Calculated properties

Compound, Symmetry, System, Method, Remark, Result, experiment
SrZn2Sn2, "P2_1/m, No. 11", -, PET-OMAD-S (machine-learned potential), -, volume 23.6 Å³/atom, -
wolframite-type FeMoO4, -, "(110)-oriented surface, 3.6 Å slab", HSE06, doubtful, electron affinity 5.06 eV, -
ordered Cs0.5Na0.5Mg0.25Cd0.75Sb, "Cm, No. 8", -, SevenNet-0 (machine-learned potential), -, formation energy -0.43 eV/atom, -
CdHfF6, -, "(001) film, about 8 Å thick, with H for the outermost F", PBEsol, -, height between the outermost atoms 8.355 Å; distance from a replaced site to the nearest atom of the rest of the film 1.863 Å, -
Mg5PdZn2, "Fmmm, No. 69", "neutral Pd vacancy (V_Pd), 32 atoms/cell", LDA, -, density of states within about 0.4 eV of the Fermi level 0.315 states/eV per atom, -
Sc2RuIn, P4/mmm, "(110) surface, 9.2 Å film", PBEsol, -, surface energy 1.62 J/m2, -
YMo2Si2C, "P4/mmm, No. 123", "neutral Y vacancy (V_Y), 48 atoms/cell", HSE12s, -, density of states within about 0.4 eV of the Fermi level 0.337 states/eV per atom, -
CaTiO3, "Imma, No. 74", "P-for-O substitution (P_O) (4-fold site), 1 in every 24 substituted", PBEsol, doubtful, calculated widest gap near the Fermi level 0.690 eV, "undoped CaTiO3 (orthorhombic perovskite, Pnma): band gap 3.46 eV"
CaAl4, I4/mmm, "(100) surface, 6.4 Å film", PBEsol+D3, -, work function 4.09 eV, -
Ca3RhIn3Ge2, "P-62m, No. 189", "(10-10)-oriented surface, 12.7 Å slab", HSE06, doubtful: it includes the strain energy of another functional's geometry, surface energy 0.92 J/m2, -
Sc4ZrCu, "P4/mmm, No. 123", "Zn-for-Cu substitution (Zn_Cu), 1 in every 4 substituted", r2SCAN, -, density of states within about 0.4 eV of the Fermi level 1.223 states/eV per atom, -
CrP2, "C2/m, No. 12", "(100)-oriented surface, 14.1 Å slab", PBEsol, -, work function 4.61 eV, -